First-principles data

TiP$_{2}$S$_{8}$ (space group P$\bar{4}$n2, no. 118) by r2SCAN+rVV10 -> gravimetric heat capacity at constant volume (298 K) 0.628 J/(g K)
Ti$_{2}$Pd$_{2}$GaBi (space group I$\bar{4}$2d, no. 122) by r2SCAN -> gravimetric heat capacity at constant volume (298 K) 0.240 J/(g K)
BeSiAsP (space group I212121) by r2SCAN -> gravimetric heat capacity at constant volume (298 K) 0.546 J/(g K)
BaPdF$_{4}$ (space group I4/mcm, no. 140) by r2SCAN -> gravimetric heat capacity at constant volume (298 K) 0.411 J/(g K)
MnO(SO4) (space group Pnma) by r2SCAN+U -> gravimetric heat capacity at constant volume (298 K) 0.667 J/(g K)
MgGa$_{2}$Te$_{4}$ (space group P$\bar{4}$2m, no. 111) by r2SCAN+rVV10 -> gravimetric heat capacity at constant volume (298 K) 0.247 J/(g K)
KVOF$_{4}$ (space group P2$_{1}$/c, no. 14) by r2SCAN -> gravimetric heat capacity at constant volume (298 K) 0.774 J/(g K)
BaGa$_{2}$SiSe$_{6}$ (space group P1, no. 1) by r2SCAN+rVV10 -> gravimetric heat capacity at constant volume (298 K) 0.298 J/(g K)